Computed values

chromium sulfide Cr7S8 (space group C2/m, #12) / r²SCAN (remark: not the ground state) / electronic density of states near the Fermi level (within about 0.4 eV) 0.448 states/eV per atom / spin polarization P close to the Fermi level 11.73 % / largest local magnetic moment (spin contribution) 3.011 μ_B
Re3VS4Te4 (space group R3m, #160) / r²SCAN / electronic density of states near the Fermi level (within about 0.4 eV) 0.392 states/eV per atom
cesium lithium mercury fluoride CsLiHgF6 (space group P-31c, #163) / vdW-DF3-opt2 / electronic density of states near the Fermi level (within about 0.4 eV) 0.602 states/eV per atom
GeSn8C3 (space group P3m1, #156) / MS2 / electronic density of states near the Fermi level (within about 0.4 eV) 0.406 states/eV per atom
hafnium titanium telluride HfTi2Te6 (space group P-31c, #163) / HSE06+D3(BJ) / electronic density of states near the Fermi level (within about 0.4 eV) 0.276 states/eV per atom
WNb3S4Se2Te2 (space group P3m1, #156) / TASK / electronic density of states near the Fermi level (within about 0.4 eV) 0.588 states/eV per atom
NbWSe2Te2 (space group P3m1), +1% biaxial strain in the (0001) plane, other dimensions held / rev-vdW-DF2 (remark: doubtful: the average over energy may be far from the value at the Fermi level itself, and can even change the other way) / electronic density of states near the Fermi level (within about 0.4 eV) 0.481 states/eV per atom
Ba2Nb5O9 (space group P4/mmm), +3% biaxial strain in the (001) plane / vdW-DF-cx / electronic density of states near the Fermi level (within about 0.4 eV) 0.225 states/eV per atom
ReMo3S7Se (space group P3m1) / rVV10 / electronic density of states near the Fermi level (within about 0.4 eV) 0.406 states/eV per atom / spin polarization P close to the Fermi level 11.38 % / VRH shear modulus G 29.13 GPa / E_VRH 73.38 GPa / elastic stiffness c11 149.6 GPa / elastic stiffness c12 50.78 GPa
technetium palladium oxide TcPdO4 (space group P21/c, #14), +1.5% biaxial strain in the (001) plane / GGA-PBEsol / electronic density of states near the Fermi level (within about 0.4 eV) 0.560 states/eV per atom / elastic strain energy 3.305 meV atom⁻¹ / avg. in-plane stress (+ = tension) 3.410 GPa
Ti2Ru8Zn3InGa2 (space group I4/mmm) / GGA-PBEsol / electronic density of states near the Fermi level (within about 0.4 eV) 0.995 states/eV per atom
Ta4MoRuC2N4 (space group Cm), +1% biaxial strain in the (001) plane / GGA-PBEsol / electronic density of states near the Fermi level (within about 0.4 eV) 0.441 states/eV per atom / elastic strain energy 3.084 meV atom⁻¹ / avg. in-plane stress (+ = tension) 4.463 GPa
C20H12N4NiS8 (space group P-1, #2), at 4 GPa / rVV10 / electronic density of states near the Fermi level (within about 0.4 eV) 0.102 states/eV per atom / spin polarization P close to the Fermi level -2.58 % / largest local magnetic moment (spin contribution) 0.143 μ_B
NaRuFeP2 (space group C2) / GGA-PBEsol (remark: doubtful: it relaxed to a cell whose proportions differ from the given one's by over 8%) / electronic density of states near the Fermi level (within about 0.4 eV) 0.529 states/eV per atom / energy relative to the I-4m2 ordering -13.90 meV atom⁻¹
HfZrTi2Nb4Ge4 (space group Amm2, #38), at 8 GPa / SCAN / electronic density of states near the Fermi level (within about 0.4 eV) 0.486 states/eV per atom
intermetallic V10NbW (space group C2/m, #12), Immm order / r²SCAN / electronic density of states near the Fermi level (within about 0.4 eV) 1.453 states/eV per atom / energy relative to the C2/m ordering -0.995 meV atom⁻¹